compound, case, functional, remark, result
an antiparallel bilayer of HfSe2 midway between AbC AcB and AbC BaC stacking, "under a vertical pressure of 2 GPa, sites lettered from the bottom, anions in capitals", LDA, not checked against measurements, energy (enthalpy) change on going from AbC AcB to this stacking 24.03 meV per unit cell; van der Waals gap (distance between facing atomic planes) 2.859 angstrom
antiparallel bilayer of ZrSe2 with its upper layer shifted 1/6 of the cell's long diagonal from AbC CbA stacking, "under a vertical pressure of 8 GPa, sites lettered from the bottom, anions in capitals, AbC AcB is at 1/3", r2SCAN+rVV10, not checked against measurements, energy (enthalpy) change on going from AbC AcB to this stacking 196.70 meV per unit cell; van der Waals gap (distance between facing atomic planes) 2.838 angstrom; electrostatic potential offset between vacuum plateaus (top minus bottom) 30.5 mV
anti-aligned van der Waals bilayer of PtS2 with an AbC bottom layer and a CbA top layer, "P = 1 GPa along the layer normal, ABC notation starting at the bottom, uppercase for anion sites", LDA, not checked against measurements, energy (enthalpy) change on going from AbC AcB to this stacking 176.53 meV per unit cell; van der Waals gap (distance between facing atomic planes) 3.452 angstrom
antiparallel 2L SnS2 at the AbC AcB → AbC BaC sliding midpoint, "P = 1 GPa along the layer normal, ABC notation starting at the bottom, uppercase for anion sites", rev-vdW-DF2, not checked against measurements; sensitive to the choice of valence shells, energy (enthalpy) change on going from AbC AcB to this stacking 29.56 meV per unit cell; van der Waals gap (distance between facing atomic planes) 2.914 angstrom
an antiparallel bilayer of HfS2 midway between AbC AcB and AbC BaC stacking, "under a vertical pressure of 8 GPa, sites lettered from the bottom, anions in capitals", LDA, not checked against measurements, energy (enthalpy) change on going from AbC AcB to this stacking 50.96 meV per unit cell; van der Waals gap (distance between facing atomic planes) 2.488 angstrom
anti-aligned van der Waals bilayer of SnSe2 with an AbC bottom layer and a CbA top layer, "P = 4 GPa along the layer normal, ABC notation starting at the bottom, uppercase for anion sites", r2SCAN+rVV10, not checked against measurements, energy (enthalpy) change on going from AbC AcB to this stacking 329.44 meV per unit cell; van der Waals gap (distance between facing atomic planes) 3.411 angstrom
an antiparallel bilayer of PtSe2 with its upper layer shifted 5/12 of the cell's long diagonal from AbC CbA stacking, "under a vertical pressure of 2 GPa, sites lettered from the bottom, anions in capitals, AbC AcB is at 1/3", r2SCAN+rVV10, not checked against measurements, energy (enthalpy) change on going from AbC AcB to this stacking 25.10 meV per unit cell; van der Waals gap (distance between facing atomic planes) 2.795 angstrom; electrostatic potential offset between vacuum plateaus (top minus bottom) 74.5 mV